Simulation summary

Crystal & Space group & Case & Theory & Result \\
\hline
InAlP₂ & P4̄m2 & +1.5% biaxial strain in the (110) plane, other dimensions held & SevenNet-l3i5 (machine-learned potential) & E_strained − E_unstrained 4.905 meV atom⁻¹; avg. in-plane stress (+ = tension) 2.171 GPa \\
orthorhombic tridymite (SiO₂) & C222₁ & -1% biaxial strain in the (001) plane & r2SCAN+rVV10 & E_strained − E_unstrained 0.642 meV atom⁻¹; avg. in-plane stress (+ = tension) -0.728 GPa \\
Ca3MgCu2 & P4/mmm & -1% biaxial strain in the (100) plane & PET-OMat-S (machine-learned potential) & E_strained − E_unstrained 0.774 meV atom⁻¹; avg. in-plane stress (+ = tension) -0.494 GPa \\
Li₂GeMoN₄ & I4̄ & +2% biaxial strain in the (001) plane, other dimensions held & PET-OMAD-S (machine-learned potential) & E_strained − E_unstrained 4.758 meV atom⁻¹; avg. in-plane stress (+ = tension) 3.134 GPa \\
Mg₂SSe & I4̄2d & -3% biaxial strain in the (001) plane, other dimensions held & r²SCAN & E_strained − E_unstrained 17.36 meV atom⁻¹; avg. in-plane stress (+ = tension) -4.000 GPa \\
Pb₃SeTe₂ & Immm & +1% biaxial strain in the (001) plane & BEEF-vdW & E_strained − E_unstrained 1.555 meV atom⁻¹; avg. in-plane stress (+ = tension) 0.718 GPa \\
B₂PAs & I4̄2d & +0.8% biaxial strain in the (100) plane & PET-OMAD-S (machine-learned potential) & E_strained − E_unstrained 1.576 meV atom⁻¹; avg. in-plane stress (+ = tension) 2.400 GPa \\
KLi₂SbS₄ & I4̄2m & +3% shear strain between [110] and [001] & r²SCAN & E_strained − E_unstrained 1.093 meV atom⁻¹; shear stress τ 0.480 GPa \\
AlBiO₃ & C2/m & +2% biaxial strain in the (001) plane, other dimensions held & r2SCAN+D4 & E_strained − E_unstrained 8.103 meV atom⁻¹; avg. in-plane stress (+ = tension) 5.108 GPa \\
cubic Na₃Sb & - & +0.5% uniaxial strain along [001] & vdW-DF3-opt1 & E_strained − E_unstrained 0.021 meV atom⁻¹; uniaxial stress σ (positive in tension) 0.047 GPa \\
CuCdAlS₃ & Cm & +2% biaxial strain in the (001) plane & MACE-MPA-0 (machine-learned potential) & E_strained − E_unstrained 4.075 meV atom⁻¹; avg. in-plane stress (+ = tension) 1.524 GPa \\
CdZn₂S₃ & I4̄m2 & +3% biaxial strain in the (001) plane & r²SCAN & E_strained − E_unstrained 8.184 meV atom⁻¹; avg. in-plane stress (+ = tension) 2.057 GPa \\